DFT results

vdW-DF-C09 run on Li2O (P42/mnm), +0.75% uniaxial strain along [100] finished: energy relative to the unstrained structure = 0.036 meV/atom, uniaxial normal stress (compression negative) = 0.159 GPa
PBEsol+SOC run on CeCuSeTe (No. 166) finished: magnetization M = 0.20 μB/atom
PBEsol run on ordered Mg₀.₅Zn₀.₅SnAs₂ (No. 82) finished: compression modulus = 56 GPa
r2SCAN run on InAuNiSn (No. 156), ε_biax = +1.5% in the (112̄0) plane, all other strains zero (remark: doubtful) finished: energy relative to the unstrained structure = 6.265 meV/atom